We ran HSE06 hybrid DFT on a (101)-oriented surface of Zn5TiHf4 (P4/mmm) (9.5 Å slab) and found that its theoretical energy band gap is 0.00 eV.
We ran r2SCAN meta-GGA on a neutral Ag vacancy (next to 2 S) in Ag2TeS (Cmc21) (32-atom cell, from the pure elements) and found that its formation energy E_f is 0.07 eV.
When a (11-20)-oriented surface of PbZnCa (P63mc) (11.8 Å slab) is calculated with r2SCAN+SOC, the specific surface energy is 0.81 J/m2.
When a (110)-oriented surface of Ag2O3 (Fdd2) (12.1 Å slab) is calculated with r2SCAN meta-GGA, the specific surface energy is 1.59 J/m2.
When FeAlF6 (R-3) is calculated with HSE06 hybrid DFT, the a-axis length is 5.160 angstrom and the unit-cell edge length c is 12.93 angstrom.
When neutral interstitial Kr (Kr_i) in LuLaO3 (R-3) (supercell of 30 atoms) is calculated with PBE0-1/3, the theoretical maximum gap around the Fermi energy is 6.675 eV and the theoretical highest occupied to lowest unoccupied eigenvalue gap is 6.675 eV. Measurements on undoped LuLaO3 (perovskite, Pnma) find an optical gap of 5.6 eV.
We ran DFT (PBEsol) on Pd2Cu7Al3 (Imm2) and found that its formation energy per atom is -0.34 eV atom⁻¹.
We ran optB88-vdW on a (10-10)-oriented surface of Ni2In-type NiFeGe (10.4 Å slab) (remark: not the ground state) and found that its theoretical energy band gap is 0.00 eV.
When a neutral Cu vacancy (next to 4 Cu and 8 Pt) in Pt2Cu (P-1) (36-atom cell, Pt-rich) is calculated with r2SCAN meta-GGA, the formation energy E_f is 0.81 eV.
When GaAlBi2O6 (Pcc2) is calculated with DFT (PBEsol), the electron effective mass is 0.35 m0.
We ran r2SCAN meta-GGA on a neutral Y-on-Ga antisite defect (Y_Ga) (10-fold site) in Ga3Y (C2/m) (supercell of 36 atoms) and found that its mean radial shift ⟨Δr⟩ of the defect's first neighbours (negative if inward) is 0.105 angstrom and its largest host-atom relaxation distance is 0.399 angstrom.
When InAlGa6As7Sb (Cm) is calculated with r2SCAN meta-GGA, the atomic volume is 24.1 Å3/atom.
When a neutral Se-on-Mn antisite defect (Se_Mn) (7-fold site) in MnSe (R-3m) (24-atom supercell, Se-rich conditions) is calculated with MS1 (remark: not the ground state; doubtful: it includes the strain energy of another functional's geometry), the formation energy E_f is 1.70 eV.
When the (101) surface of SrRh2Sn2 (I4/mmm) (8.2 Å film) is calculated with r2SCAN+SOC, the specific surface energy is 1.17 J/m2.
When the (11-20) surface of KCuTe (P-6m2) (15.4 Å film) is calculated with DFT (PBEsol), the ionization potential is 3.69 eV.
When HfTiZnN (Cmcm) is calculated with DFT (PBEsol), the atomic volume is 13.4 Å3/atom.
When a Ge-for-Ta substitution (Ge_Ta) (13-fold site) in Ta2Se (P4/nmm) (12.5% Ge-doped) is calculated with r2SCAN+D3(BJ), the a-axis length is 3.394 angstrom, the unit-cell edge length c is 9.756 angstrom, the average distance from the dopant site to its 13 nearest neighbors is 2.972 angstrom and the volume change per atom is 0.274 %.
When Cs2SeTeS (Cc) is calculated with DFT (PBEsol), the formation energy per atom is -0.78 eV atom⁻¹.
When a (100)-oriented surface of RhNbAs2 (Pnma) (8.5 Å slab) is calculated with r2SCAN+SOC, the theoretical energy band gap is 0.00 eV.
We ran r2SCAN meta-GGA on a (10-10)-cut slab of AlCu2 (roughly 11 Å in thickness, a {211} face of the cubic parent, outermost aluminum substituted with platinum) and found that its near-Fermi-level density of states (DOS, window half-width ≈ 0.2 eV) is 0.328 states/eV per atom.
We ran r2SCAN meta-GGA on a (010)-oriented surface of Ni5PdFe6 (Cmmm) (15.9 Å slab) and found that its specific surface energy is 2.56 J/m2.
When NiCo4Ru4Fe (P4/m) is calculated with TM (remark: doubtful: it includes the strain energy of another functional's geometry), the formation energy per atom is 0.20 eV atom⁻¹.
We ran HSE06 hybrid DFT on Fe6SiGe2 (P-62m) and found that its net magnetization is 1.56 μ_B/atom.
We ran DFT (PBEsol) on Zn5Hf4Ca (P4/mmm) and found that its frequency of the lowest Γ-point optical mode (negative values denote imaginary frequencies) is 44.64 1/cm.
When Sn3Zr5Si (P63/mcm) is calculated with r2SCAN+D3(BJ), the near-Fermi-level density of states (DOS, window half-width ≈ 0.4 eV) is 0.541 states/eV per atom.
When an Ag-for-Fe substitution (Ag_Fe) in Fe2P2O7 (C2/m) (1/6 substitution) is calculated with r2SCAN meta-GGA, the a-axis length is 6.580 angstrom, the lattice parameter b is 8.447 angstrom, the unit-cell edge length c is 4.492 angstrom, the average distance from the dopant site to its 6 nearest neighbors is 2.484 angstrom and the volume change per atom is 1.497 %.
We ran DFT-LDA on a Sb-for-Ti substitution (Sb_Ti) in TiCs2F6 (Fm-3m) (1/4 substitution) (remark: doubtful: it includes the strain energy of another functional's geometry) and found that its substitutional energy is 7.82 eV.
We ran HSE06 hybrid DFT on a Br-for-Te substitution (Br_Te) (site 4 of 5) in Zn3CdMgTe5 (Imm2) (10% Br-doped) and found that its theoretical maximum gap around the Fermi energy is 1.768 eV and its theoretical highest occupied to lowest unoccupied eigenvalue gap is 0.000 eV.
When GaIn3N4 (R-3m) is calculated with HSE06 hybrid DFT, the theoretical energy band gap is 1.31 eV.
We ran HSE03+SOC on a (010)-oriented surface of In2RbCsO2 (Cm) (3.6 Å slab) (remark: doubtful: the cells may differ in a second way, such as a distortion that only some of them made, so their differences needn't come from the stated change) and found that its ionization potential is 3.36 eV.
When Co3Mn (P-6m2) is calculated with r2SCAN meta-GGA (remark: doubtful; without LO-TO splitting), the highest Γ-point phonon frequency is 292 1/cm.
When an isolated sheet of AcFBrI (R3m) (1-layer slab) is calculated with LDA (VWN), the electron effective mass is 0.52 m0.